Computed values

* MgScPdNi [F-43m]: RPA@r2SCAN (remark: doubtful: it includes the strain energy of another functional's geometry) formation enthalpy -0.57 eV per atom
* C14H14Cl2HgN2O [P-1], at 3 GPa: rVV10 (remark: doubtful) direction-averaged hole mass mh (harmonic mean) 6.435 m₀
* Ba5SrLa2In8 [I4/mmm], -1% biaxial strain in the (100) plane: DFT (r2SCAN) mean atomic volume 35.5 Å3/atom
* Pt3O8 [R-3]: DFT-PBEsol DOS within ~0.4 eV of EF 0.637 states/eV per atom
* BeZn3SSe3 [Cm]: DFT (r2SCAN) mean atomic volume 20.5 Å3/atom
* Li2CeN2 [P-3m1]: r2SCAN+D4 formation enthalpy -1.22 eV per atom
* CaBi2TiO6 [R3]: hybrid DFT (HSE06) mean atomic volume 14.2 Å3/atom
* ordered In0.5Ga0.5Se [P4/mmm]: PET-OMat-S (machine-learned potential) mean atomic volume 23.9 Å3/atom